Simulation summary

Compound  System  Functional  Remark  Energy relative to the rock-salt phase [meV per formula unit]
wurtzite MgO  cell relaxed at zero pressure  HSE06 on r²SCAN+rVV10 geometries  not checked against measurements; the wurtzite cell's phonons weren't tested  102.7
wurtzite CaO  cell relaxed at zero pressure  r²SCAN+rVV10  not checked against measurements; the wurtzite cell's phonons weren't tested  241.4
wurtzite BeO  cell relaxed at zero pressure  LDA  not checked against measurements; the rock-salt cell is probably only metastable; the wurtzite cell's phonons weren't tested  -869.1
wurtzite MgO with 6 Be for Mg in 16 formula units  lowest arrangement found, stress-free  HSE06 on r²SCAN+rVV10 geometries  not checked against measurements; the rock-salt cell is probably only metastable; the rock-salt cell is far from its ideal form; the wurtzite cell's phonons weren't tested  -76.5
wurtzite MgO with 2 Be for Mg in 16 formula units  stress-free, lowest-energy arrangement identified  PBEsol  not checked against measurements; the wurtzite cell's phonons weren't tested  61.0